Pt₄Ag in R-3m by r2SCAN+D3(BJ)-ATM → density of states within about 0.2 eV of the Fermi level 1.264 states/eV per atom
(110) MoIr surface in P4/mmm, 7.7 Å thick film by HSE06 → density of states within about 0.2 eV of the Fermi level 0.762 states/eV per atom
(110) VPd surface in P4/mmm, 9.4 Å thick film by LDA → density of states within about 0.2 eV of the Fermi level 1.254 states/eV per atom
Ba2In in Pnma, (010) surface, 8.8 Å film by PBEsol → density of states within about 0.2 eV of the Fermi level 1.159 states/eV per atom
(001) TaNb₄Se₂S₂ surface in C2/m, 6.9 Å thick film by r²SCAN → density of states within about 0.2 eV of the Fermi level 0.685 states/eV per atom
CuFeSb in R3m, (11-20) surface, 6.1 Å film by PBEsol (remark: doubtful: the cells may differ in a second way, such as a distortion that only some of them made, so their differences needn't come from the stated change) → density of states within about 0.2 eV of the Fermi level 0.547 states/eV per atom, spin polarisation near the Fermi level -23.07 %, largest spin moment on one atom 2.506 μB
(001) LaPb surface in I4₁/amd, 11.0 Å thick film by HSE06 → density of states within about 0.2 eV of the Fermi level 0.614 states/eV per atom
Sc₅Ru₄Rh in P4/mmm by optB86b-vdW → density of states within about 0.2 eV of the Fermi level 0.793 states/eV per atom
AuAgSn2 in P21/m by r²SCAN (remark: doubtful: it relaxed to a cell whose proportions differ from the given one's by over 8%) → density of states within about 0.2 eV of the Fermi level 0.404 states/eV per atom
Ru2NiCu in P4/mmm, (110) surface, 3.6 Å film by HSE06 (remark: doubtful) → density of states within about 0.2 eV of the Fermi level 0.946 states/eV per atom
(100) MnPt₇Ge₂ surface in I4/mmm, 5.9 Å thick film by PBEsol → density of states within about 0.2 eV of the Fermi level 0.625 states/eV per atom, spin polarisation near the Fermi level 20.12 %, largest spin moment on one atom 3.954 μB
(110) V₅Cr₄Ni surface in P4/mmm, 4.1 Å thick film by BLYP → density of states within about 0.2 eV of the Fermi level 1.449 states/eV per atom
(010) Ti₂Mo₂CN surface in Imm2, 8.4 Å thick film by PBEsol → density of states within about 0.2 eV of the Fermi level 0.831 states/eV per atom
(110) MnPd₂In surface in Fm-3m, 8.9 Å thick film by PBEsol → density of states within about 0.2 eV of the Fermi level 0.522 states/eV per atom, largest spin moment on one atom 4.158 μB
(110) PtNiZn₃ surface in C2/c, 8.2 Å thick film by vdW-DF3-opt2 → density of states within about 0.2 eV of the Fermi level 0.370 states/eV per atom
NbRh4Al5 in P4/mmm, (110) surface, 8.3 Å film by r²SCAN → density of states within about 0.2 eV of the Fermi level 0.487 states/eV per atom